First-principles data

formula & symmetry & method & remark & mean distance from the Ag site to its 6 nearest neighbours [Å] \\
\hline
silver rubidium potassium chloride AgRbK$_{2}$Cl$_{4}$ & P2/m & HSE06 hybrid DFT & - & 3.077 \\
ordered K$_{0.5}$Rb$_{2.5}$AgBr$_{2}$ & C2/m & HSE06 hybrid DFT & - & 3.616 \\
Ag2NiPbO4 & P2/m & r2SCAN meta-GGA & not the ground state & 2.813 \\
Sr2RuAgZn6 & C2/m & r2SCAN meta-GGA & - & 2.480 \\